First-principles data

[revPBE] cubic calcium zirconate (remark: doubtful): hole effective mass (harmonic mean over directions) = 1.336 m_0
[PBEsol] orthorhombic bismuth tungstate in No. 41, [001] axis strained uniaxially by -0.8%: hole effective mass (harmonic mean over directions) = 5.036 m_0, E_strained − E_unstrained = 0.476 meV/atom, stress along the uniaxial loading direction (positive for tension) = -1.193 GPa
[r2SCAN] Sc2AlN3 in I-4m2: hole effective mass (harmonic mean over directions) = 5.001 m_0
[r2SCAN] NbVO5 in Cm: hole effective mass (harmonic mean over directions) = 2.061 m_0
[PBEsol] monoclinic ordered Zr0.5Ti0.5O2 in No. 12, [010] axis strained uniaxially by +2.4% (remark: doubtful): hole effective mass (harmonic mean over directions) = 2.774 m_0
[PBEsol] In3AlP2As2 in Cm, -2% biaxial strain in the (001) plane: hole effective mass (harmonic mean over directions) = 0.114 m_0, E_strained − E_unstrained = 7.002 meV/atom, mean in-plane stress σ∥ (positive = tensile) = -2.231 GPa
[PBEsol] monoclinic Al2GaInN4 in No. 6, ε_biax = +1.2% in the (010) plane: hole effective mass (harmonic mean over directions) = 0.507 m_0, E_strained − E_unstrained = 3.695 meV/atom, mean in-plane stress σ∥ (positive = tensile) = 4.265 GPa
[mBJ] CSnO4 in C2 (remark: doubtful): hole effective mass (harmonic mean over directions) = 3.073 m_0
[LDA] rhombohedral HfZrPb2O6 in No. 160, [0001] axis strained uniaxially by +1.6%: hole effective mass (harmonic mean over directions) = 0.773 m_0, E_strained − E_unstrained = 1.779 meV/atom, stress along the uniaxial loading direction (positive for tension) = 2.499 GPa
[PBE] monoclinic RbCs5Br6 in No. 10, at the lattice parameters of Cs5RbI6 (remark: doubtful): hole effective mass (harmonic mean over directions) = 1.954 m_0
[RPBE] monoclinic scandium aluminate in No. 12 (remark: doubtful): hole effective mass (harmonic mean over directions) = 2.401 m_0
[revPBE] TaNbV2O10 in Pm, +2% uniaxial strain along [010], other dimensions held: hole effective mass (harmonic mean over directions) = 2.467 m_0
[PBEsol] trigonal AlScYN3 in No. 156 (remark: doubtful: the gap is so narrow that the bands may be inverted): hole effective mass (harmonic mean over directions) = 0.417 m_0
[r2SCAN] Zn5S4Se in I-4m2, +2.4% biaxial strain in the (001) plane, other dimensions held: hole effective mass (harmonic mean over directions) = 0.385 m_0, E_strained − E_unstrained = 10.96 meV/atom, mean in-plane stress σ∥ (positive = tensile) = 3.587 GPa
[PBE] monoclinic zirconium silicate in No. 5 (remark: doubtful): hole effective mass (harmonic mean over directions) = 2.325 m_0
[rev-vdW-DF2] orthorhombic ordered GeS0.5Se0.5 in No. 31, ε_biax = +0.8% in the (010) plane (remark: doubtful): hole effective mass (harmonic mean over directions) = 0.351 m_0